Calculated properties

tetragonal Ba2SrSc2S6 (I4mm) | DFT (PBE) | mean electron mass 0.96 electron masses
Hf3N4 (Fd-3m) | GLLB-SC | mean electron mass 0.36 electron masses
LaSiGeNbO8 (I-4m2) | DFT (r2SCAN) (remark: doubtful) | mean electron mass 3.02 electron masses
rhombohedral ordered Al0.5InGa0.5O3 (R3) | DFT (PBE) | mean electron mass 0.23 electron masses
alpha-germanium selenide (Pnma) | SCAN | mean electron mass 0.23 electron masses
TiPt2TeSSe4, 2D sheet | DFT (r2SCAN) (remark: doubtful: the gap is so narrow that the bands may be inverted) | mean electron mass 0.22 electron masses
orthorhombic ordered In0.4Al0.6As (Imm2) | DFT (PBEsol) | mean electron mass 0.06 electron masses
orthorhombic SnMgO2 (Aem2) | rev-vdW-DF2 | mean electron mass 0.40 electron masses
Cd4H5F3 (P-43m) | DFT (r2SCAN) | mean electron mass 0.34 electron masses
monoclinic ordered SnS1.25Se0.75 (Pm) | PBE+D3(BJ) (remark: doubtful) | mean electron mass 0.34 electron masses
BiSbSe2Te (R3m), sheet, 2 layers | RPBE+D3 | mean electron mass 0.10 electron masses
PbCd5SeS4Te (Cm) | DFT (PBEsol) | mean electron mass 0.34 electron masses
cubic Na4BrF3 (Pm-3m) | DFT (PBE) | mean electron mass 0.48 electron masses
rhombohedral GeSb2Se4 (R3m) | rev-vdW-DF2 (remark: doubtful: the gap is so narrow that the bands may be inverted) | mean electron mass 0.17 electron masses
rhombohedral scandium(III) telluride (R-3m), 2D sheet, 2-layer-thick film | vdW-DF-cx | mean electron mass 0.47 electron masses
InAl3As2Sb2 (Pm) | mBJ | mean electron mass 0.26 electron masses
BaSrCu4O4 (I-4m2) | DFT (r2SCAN) | mean electron mass 0.39 electron masses
monoclinic ordered Sn0.5Ge0.5F2 (P2_1), 2D sheet, 2-layer-thick film | r2SCAN+rVV10+SOC (remark: doubtful) | mean electron mass 1.28 electron masses
triclinic SnGe2S4O2 (P1) | DFT (r2SCAN) | mean electron mass 0.42 electron masses
tetragonal HgInGaTe4 (I-4) | AM05 | mean electron mass 0.07 electron masses
monoclinic Ga3AlN3P (Cm) | r2SCAN+rVV10 | mean electron mass 0.19 electron masses
2H-molybdenum ditelluride | LDA (VWN) | mean electron mass 0.51 electron masses
rhombohedral boron nitride, 2D sheet, 3-layer-thick film | LDA (VWN) | mean electron mass 0.49 electron masses
monoclinic ordered Sn0.5Si0.5O2 (P2_1) | DFT-LDA | mean electron mass 0.58 electron masses
monoclinic Hf2ZrS3Se3 (Cm) | DFT-LDA (remark: doubtful) | mean electron mass 0.46 electron masses
Se5S4 (P1) | rev-vdW-DF2 | mean electron mass 0.22 electron masses
cubic Cs2SrPbF6 (Fm-3m) | DFT (PBEsol) | mean electron mass 0.87 electron masses
tetragonal ZrSn2GeO8 (I-4) | DFT (PBE) | mean electron mass 0.27 electron masses
monoclinic TiBr2Cl2 (C2) | DFT-LDA | mean electron mass 2.93 electron masses
TlF-I (P4/nmm), sheet, 4 layers | DFT-LDA | mean electron mass 0.32 electron masses
monoclinic SnZrF6 (P2/c), 2D sheet, 2-layer-thick film | DFT-LDA | mean electron mass 0.87 electron masses
monoclinic ordered Si0.25Ge0.75O2 (C2) | revPBE | mean electron mass 0.54 electron masses